First-principles data

We ran r2SCAN on the (010) face of Ca<sub>4</sub>AuSnN<sub>2</sub> in Amm2, no. 38 (8.7 Å film) and found that its avg. NN distance r<sub>NN</sub> is 2.420 angstrom, its film thickness (nucleus to nucleus) is 7.337 angstrom and its shortest interatomic distance is 2.179 angstrom.
We ran PBEsol on the (010) face of Sc<sub>6</sub>BiSe<sub>3</sub> in P2<sub>1</sub>/m, no. 11 (7.7 Å film) and found that its avg. NN distance r<sub>NN</sub> is 2.687 angstrom, its film thickness (nucleus to nucleus) is 6.590 angstrom and its shortest interatomic distance is 2.560 angstrom.
We ran r2SCAN on the (11-20) surface of Zr2TiVN4 in R3m (6.2 Å film) and found that its avg. NN distance r<sub>NN</sub> is 2.025 angstrom, its film thickness (nucleus to nucleus) is 4.862 angstrom and its shortest interatomic distance is 1.863 angstrom.
When a (311) film of Li2O (about 14 Å thick, with Ag for the outermost Li) is calculated with PBEsol, the avg. NN distance r<sub>NN</sub> is 1.933 angstrom, the height difference Δz between the highest and lowest atoms is 14.03 angstrom and the minimum distance d<sub>min</sub> from a substitution site to any atom in the rest of the slab is 2.034 angstrom.
We ran PBEsol on the (100) surface of Ga7Al3 in C2/m (22.2 Å film) and found that its avg. NN distance r<sub>NN</sub> is 2.786 angstrom, its film thickness (nucleus to nucleus) is 20.53 angstrom and its shortest interatomic distance is 2.741 angstrom.
We ran r2SCAN on the (110) face of TaCoCuAl in P4mm, no. 99 (9.9 Å film) and found that its avg. NN distance r<sub>NN</sub> is 2.453 angstrom, its film thickness (nucleus to nucleus) is 8.296 angstrom and its shortest interatomic distance is 2.349 angstrom.
We ran r2SCAN on the (010) face of La<sub>3</sub>In<sub>2</sub>Ga<sub>2</sub> in C2/m, no. 12 (8.3 Å film) and found that its avg. NN distance r<sub>NN</sub> is 2.887 angstrom, its film thickness (nucleus to nucleus) is 6.608 angstrom and its shortest interatomic distance is 2.532 angstrom.
We ran PBEsol on a (10-10) thin film of Ti<sub>3</sub>Nb<sub>3</sub>GeSi<sub>2</sub> (about 12 Å thick (on the ordered crystal's own axes), with Sn for the outermost Si) and found that its avg. NN distance r<sub>NN</sub> is 2.581 angstrom, its height difference Δz between the highest and lowest atoms is 10.61 angstrom and its minimum distance d<sub>min</sub> from a substitution site to any atom in the rest of the slab is 2.671 angstrom.
We ran r2SCAN on the (10-10) face of Ti<sub>6</sub>CuTe<sub>2</sub> in P-62m, no. 189 (6.1 Å film) and found that its avg. NN distance r<sub>NN</sub> is 2.587 angstrom, its film thickness (nucleus to nucleus) is 4.403 angstrom and its shortest interatomic distance is 2.416 angstrom.
We ran r2SCAN on the (100) face of TiAgAl<sub>2</sub> in I-4m2, no. 119 (3.9 Å film) and found that its avg. NN distance r<sub>NN</sub> is 2.693 angstrom, its film thickness (nucleus to nucleus) is 2.202 angstrom and its shortest interatomic distance is 2.666 angstrom.
When the (010) surface of YAsS in Pnma (9.4 Å film) is calculated with PBEsol, the avg. NN distance r<sub>NN</sub> is 2.645 angstrom, the film thickness (nucleus to nucleus) is 7.673 angstrom and the shortest interatomic distance is 2.575 angstrom.
We ran r2SCAN on the (010) face of ordered Hf<sub>0.5</sub>Zr<sub>0.5</sub>N in Pmmn, no. 59 (4.5 Å film) and found that its avg. NN distance r<sub>NN</sub> is 2.186 angstrom, its film thickness (nucleus to nucleus) is 2.562 angstrom and its shortest interatomic distance is 2.122 angstrom.
We ran PBEsol on the (10-11) face of LiSnAs in R-3m, no. 166 (3.6 Å film) and found that its avg. NN distance r<sub>NN</sub> is 2.580 angstrom, its film thickness (nucleus to nucleus) is 2.067 angstrom and its shortest interatomic distance is 2.538 angstrom.
When the (010) surface of Ta4TiC5 in Immm (8.8 Å film) is calculated with r2SCAN, the avg. NN distance r<sub>NN</sub> is 2.131 angstrom, the film thickness (nucleus to nucleus) is 6.778 angstrom and the shortest interatomic distance is 2.039 angstrom.
When the (110) face of ordered Sr<sub>1.5</sub>Ca<sub>0.5</sub>Zn in P4mm, no. 99 (8.1 Å film) is calculated with r2SCAN, the avg. NN distance r<sub>NN</sub> is 3.226 angstrom, the film thickness (nucleus to nucleus) is 5.715 angstrom and the shortest interatomic distance is 3.040 angstrom.
When the (110) face of Rb<sub>2</sub>CdZn<sub>2</sub>O<sub>4</sub> in C2/m, no. 12 (13.1 Å film) is calculated with HSE06 (remark: doubtful: the cells may differ in a second way, such as a distortion that only some of them made, so their differences needn't come from the stated change), the avg. NN distance r<sub>NN</sub> is 2.131 angstrom.
When the (11-20) face of PbSnSe<sub>2</sub> in R-3m, no. 166 (4.3 Å film) is calculated with r2SCAN, the avg. NN distance r<sub>NN</sub> is 2.779 angstrom, the film thickness (nucleus to nucleus) is 2.109 angstrom and the shortest interatomic distance is 2.739 angstrom.
We ran r2SCAN on the (110) face of NbNiSn in F-43m, no. 216 (8.4 Å film) and found that its avg. NN distance r<sub>NN</sub> is 2.513 angstrom, its film thickness (nucleus to nucleus) is 6.866 angstrom and its shortest interatomic distance is 2.416 angstrom.
When the (101) face of Nb<sub>4</sub>NiAs in P4/mcc, no. 124 (7.8 Å film) is calculated with r2SCAN, the avg. NN distance r<sub>NN</sub> is 2.558 angstrom, the film thickness (nucleus to nucleus) is 6.776 angstrom and the shortest interatomic distance is 2.416 angstrom.
We ran PBEsol on a (11-20) thin film of TiRhGe (about 9 Å thick (on the ordered crystal's own axes), with Cu for the outermost Rh) and found that its avg. NN distance r<sub>NN</sub> is 2.552 angstrom, its height difference Δz between the highest and lowest atoms is 6.648 angstrom and its minimum distance d<sub>min</sub> from a substitution site to any atom in the rest of the slab is 2.524 angstrom.
When the (11-20) face of ordered Mg<sub>0.5</sub>Cd<sub>0.5</sub>S<sub>0.75</sub>Te<sub>0.25</sub> in R3m, no. 160 (6.3 Å film) is calculated with HSE06, the avg. NN distance r<sub>NN</sub> is 2.474 angstrom, the film thickness (nucleus to nucleus) is 4.998 angstrom and the shortest interatomic distance is 2.367 angstrom.
We ran HSE06 on the (100) face of ordered CaS<sub>0.8</sub>Se<sub>0.2</sub> in C2/m, no. 12 (11.6 Å film) and found that its avg. NN distance r<sub>NN</sub> is 2.706 angstrom, its film thickness (nucleus to nucleus) is 10.39 angstrom and its shortest interatomic distance is 2.577 angstrom.
When the (110) face of Hf<sub>2</sub>RhZn in P4/mmm, no. 123 (9.3 Å film) is calculated with r2SCAN, the avg. NN distance r<sub>NN</sub> is 2.743 angstrom, the film thickness (nucleus to nucleus) is 7.300 angstrom and the shortest interatomic distance is 2.630 angstrom.
When a (100) film of Co2PtNi3Al6 (about 12 Å thick ({102} on the underlying tetragonal axes), with Ru for the outermost Co) is calculated with PBEsol, the avg. NN distance r<sub>NN</sub> is 2.464 angstrom, the height difference Δz between the highest and lowest atoms is 10.69 angstrom and the minimum distance d<sub>min</sub> from a substitution site to any atom in the rest of the slab is 2.453 angstrom.